First-principles data

2H-CSi
functional: GGA-PBE
a: 3.090 Å
lattice constant c: 5.072 Å
mass density: 3.175 g cm⁻³
average nearest-neighbour interatomic distance: 1.892 Å
measured: a = 3.082, c = 5.039 Å (α, hexagonal), density = 3.2 g/cm³ (2H wurtzite, single crystal, X-ray density, X-ray diffraction)

monoclinic AuIn2Sb3 [Cc, No. 9]
functional: PET-OMat-S (machine-learned potential)
formation energy from the elements: 0.00 eV per atom

rutile O2Sn [P4_2/mnm, No. 136], uniaxial strain ε = +0.75% along [001]
functional: rigid-ion Morse (force field)
frequency of the lowest Γ-point optical mode (negative values denote imaginary frequencies): 171.7 cm-1

rhombohedral Li2NbO6Ta [R-3, No. 148], under +4.5% shear between [11-20] and [1-100]
functional: GGA-PBE
E(ε) − E(0): 7.349 meV atom⁻¹
τ_shear: 4.804 GPa